* elementary step MoN(PF3)3* → MoN(PF3)2* + PF3* on the Mo/N termination of β-Mo2N(001): harmonic transition-state theory on r2SCAN+rVV10//rev-vdW-DF2 (remark: the same calculation in rev-vdW-DF2 missed its lab check on barriers) log10 of the backward rate constant in s⁻¹ (300 °C, per site at unit coverages) 4.7
* HCOOH(ads) → HCO(ads) + OH(ads) on EtCp-precovered Ru(10-15) (1.8 (EtCp) per nm²), 1.69 nm² cell: harmonic transition-state theory on optB88-vdW//rev-vdW-DF2 (remark: the same calculation in rev-vdW-DF2 missed its lab check on clean surfaces' barriers) log10 of the backward rate constant in s⁻¹ (300 °C, per site at unit coverages) 1.5
* surface reaction AlH(CH3)2(ads) → Al(CH3)2(ads) + H(ads) on Al/Ir-terminated IrAl(110) initially covered with 7.8 Cl adatoms per nm², 1.02 nm² cell: harmonic transition-state theory on optB88-vdW//rev-vdW-DF2 (remark: the same calculation in rev-vdW-DF2 missed its lab check on clean surfaces' barriers; the saddle has no imaginary mode on a rigid slab; the layer rearranges into a higher form than its reference, and a lower one may exist; the saddle is mainly another motion than the bond's breaking) log10 of the backward rate constant in s⁻¹ (300 °C, per site at unit coverages) 6.3
* the reaction Si3H8* → SiH3SiH2SiH2* + H* on Si-terminated MnP-type RhSi(011) (axes b < a < c) precovered with 12.6 Si per nm², 1.58 nm² cell: harmonic transition-state theory on RPBE//rev-vdW-DF2 (remark: the search may have missed a lower arrangement of the layer) log10 of the backward rate constant in s⁻¹ (300 °C, per site at unit coverages) 2.6, log10 of the reaction probability per collision from the gas (300 °C) -10.9
* reaction HfCpCl3* → Hf(cyclo[CCHCHCHCH])Cl3* + H* on Si-terminated HfSi(210) (axes b < c < a): harmonic transition-state theory on optB88-vdW//rev-vdW-DF2 (remark: the same calculation in rev-vdW-DF2 missed its lab check on barriers; an adsorbate's ring lies on the surface, and has nearly left its metal; the barrier may be too low, as DFT didn't follow the whole path) log10 of the backward rate constant in s⁻¹ (300 °C, per site at unit coverages) 6.4
* decomposition of SiH2Cl2* to SiHCl2* + H* over silicon-terminated Mo3Si(110) with preadsorbed fluorine (14.8 atoms/nm²), 1.35 nm² cell: harmonic transition-state theory on rev-vdW-DF2 (remark: this method missed its lab check on clean surfaces' barriers; the surface itself rearranges; the layer rearranges into a higher form than its reference, and a lower one may exist; the layer rearranges into a lower form than its reference; the layer has a lower arrangement that the search missed; counts from the reactant's rearranged layer; may include a further rebuilding of the surface) log10 of the backward rate constant in s⁻¹ (300 °C, per site at unit coverages) -0.7
* dissociation of adsorbed N2H4 into 2 adsorbed NH2 on Mo(321) at a Cp precoverage of 2.4 nm⁻², 1.67 nm² cell: harmonic transition-state theory on r2SCAN+rVV10//rev-vdW-DF2 (remark: the same calculation in rev-vdW-DF2 missed its lab check on clean surfaces' barriers; the layer rearranges into a lower form than its reference; the layer has a lower arrangement that the search missed) log10 of the backward rate constant in s⁻¹ (300 °C, per site at unit coverages) -21.7
* Ni(CH2CHCH2)* dissociation to Ni(CH2CHCH)* and H* on the Al/Ni-terminated NiAl(110) surface at a preadsorbed Al(CH3) coverage of 6.4 nm⁻², 0.94 nm² cell: harmonic transition-state theory on rev-vdW-DF2 (remark: this method missed its lab check on clean surfaces' barriers; the layer rearranges into a higher form than its reference, and a lower one may exist; an adsorbed state may be short-lived) log10 of the backward rate constant in s⁻¹ (300 °C, per site at unit coverages) 10.2
* H2O2* → OOH* + H* on Cp-precovered Ir(111) (1.9 Cp/nm²), 1.61 nm² cell: harmonic transition-state theory on r2SCAN+rVV10//rev-vdW-DF2 (remark: the same calculation in rev-vdW-DF2 missed its lab check on clean surfaces' barriers; an adsorbed state may be short-lived; the layer has a lower arrangement that the search missed) log10 of the backward rate constant in s⁻¹ (300 °C, per site at unit coverages) 5.9
* the reaction Si2H6* → SiH3SiH2* + H* on Si-terminated TaSi2(10-12) precovered with 7.9 CH3 per nm², 1.53 nm² cell: harmonic transition-state theory on rev-vdW-DF2 (remark: this method missed its lab check on clean surfaces' barriers; the surface itself rearranges; the layer rearranges into a higher form than its reference, and a lower one may exist; an adsorbed state may be short-lived; the layer has a lower arrangement that the search missed; the barrier may be too low, as DFT didn't follow the whole path) log10 of the backward rate constant in s⁻¹ (300 °C, per site at unit coverages) 0.8
* SiH2I2* → SiHI2* + H* on NiSi2(111), Si-terminated, 5.2 CH2CHCH2 nm⁻² precoverage, 1.15 nm² cell: harmonic transition-state theory on rev-vdW-DF2 (remark: this method missed its lab check on clean surfaces' barriers; the surface itself rearranges; the layer rearranges into a higher form than its reference, and a lower one may exist; the layer has a lower arrangement that the search missed; the search may have missed a lower arrangement of the layer; the barrier may be too low, as DFT didn't follow the whole path) log10 of the backward rate constant in s⁻¹ (300 °C, per site at unit coverages) 5.0
* surface reaction SiH2I2* → SiHI2* + H* over PtSi(011), Si-terminated, axes b < a < c, with a preadsorbed F density of 5.1 per nm², 1.58 nm² cell: harmonic transition-state theory on RPBE//rev-vdW-DF2 log10 of the backward rate constant in s⁻¹ (300 °C, per site at unit coverages) 10.8